Calculated properties

Within SevenNet-l3i5 (machine-learned potential), Cd<sub>2</sub>HgO<sub>3</sub>(10-10) surface [R-3m] (thickness t = 3.9 Å) is found to have an E<sub>surf</sub> of 0.8 J/m².
Within SevenNet-0 (machine-learned potential), the Nb<sub>Fe</sub> defect in AlFe [Pm-3m] (on 1 of 16 sublattice sites) is found to have a substitution energy of 0.7 eV.
A neutral H interstitial in RbNaPtF6 [P312] (27-atom cell) was studied in PBEsol, where its calculated HOMO-LUMO gap equals 1.120 eV.
Within PET-OMat-S (machine-learned potential), the Cu<sub>Ni</sub> defect (next to 6 Ir, 2 Ni and 4 Zr) in Ir<sub>3</sub>Ni<sub>3</sub>Zr<sub>2</sub> [Pmmm] (on 1 of 12 sublattice sites) is found to have a substitution energy of 0.3 eV.
AgSrTe<sub>3</sub>V [P2<sub>1</sub>/m] was studied in HSE06 (remark: doubtful), where its calculated band gap E<sub>g</sub> equals 0.3 eV.
Within MACE-MPA-0 (machine-learned potential), the V<sub>Ca</sub><sup>0</sup> defect in CaCs<sub>2</sub>Se<sub>2</sub> [C2/c] (30-atom host supercell, chemical potentials taken from the elemental phases) is found to have a formation enthalpy of 3.3 eV.
AsPtSb(010) surface [P2<sub>1</sub>/c] (thickness t = 9.4 Å) was studied in r²SCAN+SOC (remark: doubtful: it includes the strain energy of another functional's geometry), where its E<sub>surf</sub> equals 1.0 J/m².
A (010)-oriented slab of InTi<sub>4</sub> (~8 Å slab cut parallel to {001} of the tetragonal parent structure, with Tl occupying the outermost In sites) was studied in HSE06, where its calculated band gap E<sub>g</sub> equals 0.0 eV.
Fe4CoPt2Ni [P4mm] was studied in PBEsol, where its cell volume per atom equals 12 Å³/atom.
Cl substituting for Te (site 1 of 2) in Y6GeTe3Se2 [C2/m] (1 in 9) was studied in r2SCAN, where its density of electronic states g(E) within roughly 0.4 eV on either side of the Fermi level equals 0.399 states/eV per atom.
Within PBEsol, Ca6SeTe5 [C2/m] is found to have a cell volume per atom of 30 Å³/atom.
The Sn<sub>Zn</sub> defect (8-fold site) in AgAu<sub>5</sub>Zn<sub>4</sub> [P4/mmm] (on 1 of 16 sublattice sites) was studied in r2SCAN (remark: doubtful), where its substitution energy equals 1.2 eV.
Within TM, a (11-20)-oriented slab of CuLa<sub>2</sub>O<sub>6</sub>Pd (thickness ≈ 8 Å) is found to have a density of electronic states g(E) within roughly 0.2 eV on either side of the Fermi level of 0.225 states/eV per atom, a spin polarization near the Fermi level of 45.86 % and a highest spin moment of any atom of 0.225 Bohr magnetons.
A neutral Mg vacancy (6-fold site) in Mg4TiSiO8 [C2/m] (28-atom cell) was studied in B1WC, where its calculated width of the largest electronic gap close to E<sub>F</sub> equals 2.113 eV, its calculated HOMO-LUMO gap equals 0.886 eV, its total spin magnetic moment of the cell equals 2 Bohr magnetons and its highest spin moment of any atom equals 0.518 Bohr magnetons.
The Zn<sub>Ga</sub> defect in Al<sub>3</sub>As<sub>3</sub>GaP [Pmm2] (on 1 of 4 sublattice sites) was studied in r²SCAN+D3(BJ)-ATM, where its calculated width of the largest electronic gap close to E<sub>F</sub> equals 1.639 eV and its calculated HOMO-LUMO gap equals 0.000 eV.
Within r2SCAN, the Mg<sub>Pd</sub> defect (next to 5 Pd and 5 Ti) in Pd<sub>5</sub>Ti<sub>3</sub> [P4/mmm] (on 1 of 20 sublattice sites) is found to have a substitution energy of 0.6 eV.
LaLi<sub>2</sub>NaP<sub>2</sub>(11-20) surface [P-3m1] (thickness t = 10.7 Å) was studied in PBEsol, where its calculated band gap E<sub>g</sub> equals 1.0 eV.
CdMg<sub>2</sub>O<sub>4</sub>Zn(010) surface [Cm] (thickness t = 8.3 Å) was studied in LDA, where its ionisation energy equals 5.8 eV.
Ag<sub>2</sub>CuFr<sub>3</sub>Sb<sub>2</sub> [C2/m] was studied in r2SCAN, where its harmonic average of the effective mass of holes over crystal directions equals 0.752 m₀, its shear modulus (VRH average) equals 5.86 GPa, its isotropic Young's modulus in the Voigt–Reuss–Hill (VRH) scheme equals 15.81 GPa, its Poisson's ratio (Hill) equals 0.349, its v<sub>L</sub> (polycrystal) equals 1.982 km/s and its transverse sound velocity v<sub>t</sub> of the polycrystalline aggregate equals 0.956 km/s.
The Hf<sub>W</sub> defect in CoPt<sub>2</sub>W [I4/mmm] (on 1 of 9 sublattice sites) was studied in PET-OMat-S (machine-learned potential), where its substitution energy equals -2.6 eV.
Within r2SCAN, AsCa<sub>2</sub>NZn [P2<sub>1</sub>/m] is found to have a cell volume per atom of 20 Å³/atom.
The In<sub>V</sub> defect in Br<sub>6</sub>Fr<sub>2</sub>V [Fm-3m] (on 1 of 4 sublattice sites) was studied in PBEsol, where its substitution energy equals 0.5 eV.
Within DD-RSH-CAM, the Se<sub>S</sub><sup>0</sup> defect (site 1 of 2) in Cd<sub>5</sub>S<sub>2</sub>SeTe<sub>2</sub> [Cm] (30-site supercell) is found to have a calculated width of the largest electronic gap close to E<sub>F</sub> of 1.385 eV and a calculated HOMO-LUMO gap of 1.385 eV.
AgCl<sub>6</sub>CoRb<sub>2</sub>(10-10) surface [P-3m1] (thickness t = 5.9 Å) was studied in WC, where its E<sub>surf</sub> equals 0.2 J/m².
Cu<sub>2</sub>La<sub>2</sub>Mg [P4/mbm] was studied in SevenNet-0 (machine-learned potential), where its E<sub>f</sub> equals -0.2 eV per atom.
Nb substituting for Ga in delafossite CuGaO2 [R-3m] (14.3% Nb) was studied in HISS (remark: doubtful: differences from other cells or methods may come from unequal k-meshes, smearings or other settings), where its highest spin moment of any atom equals 1.181 Bohr magnetons.
The W<sub>Mo</sub> defect in Al<sub>4</sub>MoNi<sub>2</sub>Ti [Pmm2] (on 1 of 4 sublattice sites) was studied in TM, where its density of electronic states g(E) within roughly 0.4 eV on either side of the Fermi level equals 0.664 states/eV per atom.
Within rev-vdW-DF2, As<sub>3</sub>Pd<sub>2</sub>Sr<sub>3</sub>(110) surface [Cmcm] (thickness t = 8.1 Å) is found to have a density of electronic states g(E) within roughly 0.2 eV on either side of the Fermi level of 0.620 states/eV per atom.
Sn substituting for Al (site 2 of 2) in In3Al2Sb5 [R3m] (1 in 8) was studied in LDA (remark: doubtful: it includes the strain energy of another functional's geometry), where its substitution energy equals 0.8 eV.
Fe<sub>2</sub>Ni<sub>5</sub>Pd [I4/mmm] was studied in EAM (force field), where its transverse sound velocity v<sub>t</sub> of the polycrystalline aggregate equals 2.604 km/s and its Θ<sub>D</sub> (elastic) equals 382.3 K.
Within HSE06+D3(BJ), the Ga<sub>In</sub><sup>0</sup> defect (site 4 of 5) in GaIn<sub>5</sub>Se<sub>5</sub>Te [P3m1] (36-site supercell) is found to have a calculated width of the largest electronic gap close to E<sub>F</sub> of 0.897 eV and a calculated HOMO-LUMO gap of 0.897 eV.
Experiment gives undoped As2Cd (I4122) a band gap of 1.0 eV (298 K). The Sc<sub>Cd</sub> defect in As<sub>2</sub>Cd [I4<sub>1</sub>22] (on 1 of 8 sublattice sites) was studied in HSE06, where its calculated width of the largest electronic gap close to E<sub>F</sub> equals 0.833 eV and its calculated HOMO-LUMO gap equals 0.000 eV.